We ran r2SCAN ΔSCF on an O atom (bonded to 1 Si at 1.68 Å, 2 Hf at 2.18 to 2.26 Å and 1 Ti at 2.34 Å; bonded to the added Si; 2.3 Å into the monoclinic HfO2(010) from the electrode's outer plane) at Si on Hf's site (3.1 Å into the monoclinic HfO2(010) from the electrode's outer plane) in a stack of metal-insulator-metal stack of monoclinic (010) HfO$_{2}$ with (001) TiN electrodes (remark: atoms' shifts narrowly missed their lab check; one small model of the interface; the stack has a lower, rebuilt form; includes a wider rearrangement of the stack) and found that its core-level O 1s binding-energy shift (relative to the same atom without the defect) is 1.24 eV. We ran HSE06 on r2SCAN+rVV10 geometries on ferroelectric orthorhombic ZrO$_{2}$ (space group Pca21) with 3.12% of the anion sites occupied by N and 3.12% by F (stress-free, Zr32O60N2F2 cell, uniform polarization reversal with the polar and spacer layers swapping roles) (remark: not checked against measurements) and found that its switching barrier is 64.6 meV per formula unit. When a Ga atom (bonded to 5 O; 3.86 Å from the defect) at an O vacancy (charge 0; the missing O was bonded to 3 Ga; nearest metals Ga at 1.5 Å, In at 2.2 Å, Ga at 2.8 Å, Ga at 2.9 Å and Ga at 3.4 Å) in amorphous indium gallium oxide with an atomic In:Ga ratio of 1:2 is calculated with LAK on r2SCAN geometries (remark: such values missed their lab check; a learned potential made the glass), the quadrupole coupling C_Q of ⁷¹Ga is 12.9 MHz. When monoclinic P21/c ZrO$_{2}$ doped with 6.25% Sn on the cation sites (clamped to the polar phase's (001) plane at +2% biaxial strain, in its own lowest orientation, one quasi-random Zr30Sn2O64 cell) is calculated with DFT-r2SCAN (remark: not checked against measurements), the mean static permittivity (at fixed strain) is 20.1, the static permittivity normal to the film (at fixed strain, with its long axis in the film's plane and its twofold axis in the film's plane) is 22.9, the mean optical permittivity is 4.81, the lowest principal static permittivity (at fixed strain) is 16.6, the middle principal static permittivity (at fixed strain) is 20.6 and the highest principal static permittivity (at fixed strain) is 23.0. When CH$_{2}$CHCCH on the Si/Ti-terminated C54 TiSi$_{2}$(131) surface (a < b < c setting) is calculated with rev-vdW-DF2, the shortest bond from adsorbate C to surface Si is 1.89 Å, the shortest bond from adsorbate C to surface Ti is 2.12 Å, the longest C-H bond length within the adsorbate is 1.13 Å and the longest C-C bond length within the adsorbate is 1.49 Å. We ran DFT-r2SCAN on a Ga atom (bonded to 4 O; to 5 O without the defect; 3.76 Å from the defect) at an O vacancy holding two H (charge 0; as two H on metals; the missing O was bonded to 3 Ga; nearest metals Ga at 1.7 Å, Ga at 1.9 Å, Ga at 2.0 Å, Ga at 3.2 Å and Zn at 3.2 Å) in amorphous gallium zinc oxide with an atomic Ga:Zn ratio of 5:1 (remark: not checked against measurements; a learned potential made the glass; includes a lasting rearrangement of the glass; with the core hole its sign may differ) and found that its initial-state Ga 1s binding-energy shift (relative to its element's mean in the defect-free film) is 0.19 eV and its initial-state Ga 1s binding-energy shift (relative to the same atom without the defect) is 0.06 eV. We ran r2SCAN+rVV10 on one Ar atom in amorphous Ga2O3 (at one cell's lowest site, centred 2.62 Å from the nearest atom of the undisturbed glass, closest contact Ar to O 2.85 Å, at rest) (remark: a learned potential made the glass) and found that its Bader charge of Ar is -0.02 e, its largest displacement of an atom of the glass is 0.23 Å and its strain energy of the glass is 0.09 eV. We ran r2SCAN+rVV10//rev-vdW-DF2 on Al(CH$_{3}$)$_{2}$ adsorbed on F-precovered (17.2 nm⁻²) Al-terminated Al$_{3}$Ta(110) (1.4 nm² cell) (remark: the same calculation in rev-vdW-DF2 missed its lab check on clean surfaces; the surface itself rearranges; the layer rearranges into a lower form than its reference; may include a further rebuilding of the surface; the layer is metastable) and found that its formation energy (against Al(s), CH4(g) and H2(g)) is 0.04 eV. When the Au$_\text{Zr}$ defect in monoclinic ZrO$_{2}$ [P2$_{1}$/c] (charge 0, spin 1/2, about C1 symmetry, nucleus: Zr with 7 O at 2.08 to 2.18 Å, 2.08 Å from the atom with the most spin) is calculated with DFT-HSE06 (remark: this charge is never the stable one; the isotropic part lacks core polarization), the axial ⁹¹Zr hyperfine coupling b (A∥ = a + 2b) is -0.48 MHz. We ran r2SCAN with a full core hole on the O atom (of those within 4 Å) whose 1s level changes most at an O vacancy (charge 0) in amorphous In-Ga-Zn-O (In:Ga:Zn = 1:2:1) (remark: such values missed their lab check; a learned potential made the glass; some sites include a lasting rearrangement of the glass) and found that its onset of the O K-edge absorption (where the cross-section reaches 0.25 Mb, with 1 eV broadening, calibrated to ZnO's measured peak, mean over the 4 sites where it's bonded to 1 In and 2 Ga) is 532.13 eV, its onset of the O K-edge absorption (where the cross-section reaches 0.25 Mb, with 1 eV broadening, calibrated to ZnO's measured peak, mean over the 9 sites where it's bonded to 1 In, 1 Ga and 1 Zn) is 531.82 eV, its onset of the O K-edge absorption (where the cross-section reaches 0.25 Mb, with 1 eV broadening, calibrated to ZnO's measured peak, mean over the 3 sites where it's bonded to 1 In, 1 Ga and 2 Zn) is 531.88 eV, its centroid of the O K-edge absorption (over 528 to 548 eV, with 1 eV broadening, calibrated to ZnO's measured peak, mean over 32 sites) is 538.62 eV, its centroid of the O K-edge absorption (over 528 to 548 eV, with 1 eV broadening, calibrated to ZnO's measured peak, lowest of 32 sites) is 538.01 eV and its centroid of the O K-edge absorption (over 528 to 548 eV, with 1 eV broadening, calibrated to ZnO's measured peak, highest of 32 sites) is 539.26 eV. When an O atom (neighbours Ga at 1.90 Å (which has 4 O), Ga at 2.02 Å (5 O), In at 2.03 Å (4 O), Zn at 2.36 Å (5 O)) in InGaZnO$_{4}$ quenched into the amorphous state at 3 K ps⁻¹ (defect-free, quenched sample 5, 1 eV broadening, energy scale calibrated to ZnO's measured peak) is calculated with r2SCAN with a full core hole (remark: such values missed their lab check; a learned potential made the glass), the onset of the O K-edge absorption (where the cross-section reaches 0.25 Mb) is 531.37 eV, the centroid of the O K-edge absorption (over 528 to 548 eV) is 538.70 eV, the peak energy of the O K-edge absorption (1st of 2 peaks) is 535.5 eV and the peak energy of the O K-edge absorption (2nd of 2 peaks) is 543.0 eV. We ran ωB97M-V/SMD//B3LYP-D4 with 12 explicit outer waters and a learned potential's vibrations on the aqueous conversion of [Zr(C3H6NO3)(OH)3(H2O)2] (capped octahedral, singlet, ligand bound by 1 amine N and 1 carboxyl O, protonated at alcohol O) to [Zr(C3H6NO3)(OH)3] (octahedral, singlet, ligand bound by 1 alcohol OH, 1 amine N and 1 carboxyl O, protonated at coordinated alcohol O) (balanced by liquid water; ligand, in any protonation state: L-serinate) (remark: not checked against measurements; unsure by about 10 kJ/mol) and found that its standard Gibbs energy change at 25 °C is 15.0 kJ/mol.